{"compound": "AgAlSeS", "space_group": "No. 24", "system": "under biaxial strain of -2% in the (001) plane", "method": "DFT-PBEsol", "lattice parameter a [Å]": 5.572, "b-axis lattice constant [Å]": 5.726, "length of lattice vector c [Å]": 11.06, "calculated density [g cm⁻³]": 4.630, "average distance from each atom to its closest neighbor [Å]": 2.353, "shortest Al–neighbor distance in the first coordination shell [Å]": 2.272}
{"compound": "SrCaTiSnO6", "space_group": "Pmmm", "method": "DFT-PBEsol", "lattice parameter a [Å]": 3.966, "b-axis lattice constant [Å]": 5.581, "length of lattice vector c [Å]": 5.595, "calculated density [g cm⁻³]": 5.233, "average distance from each atom to its closest neighbor [Å]": 2.118, "shortest Sr–neighbor distance in the first coordination shell [Å]": 2.791}